Computed values

When CrNp2S6 (P21/c) is calculated with DFT-r2SCAN, the mean atomic volume is 20.2 Å³/atom.
When Ni9Pt2Sb (#123) is calculated with DFT-r2SCAN, the D(E_F) with spin-orbit interaction is 1.14 per eV per atom.
When CdIn2F4 (I4/mmm) is calculated with r²SCAN+rVV10, the calculated electronic band gap is 0.90 eV.
We ran r²SCAN+rVV10 on Rb3PaGe2Se6 (#12) and found that its Ge 4s-band center vs. VBM (occupied states) is -6.25 eV, its Ge 4p orbital occupancy per atom is 1.8, its Se 4p orbital occupancy per atom is 4.6 and its Se 4p-band center vs. VBM (occupied states) is -2.01 eV.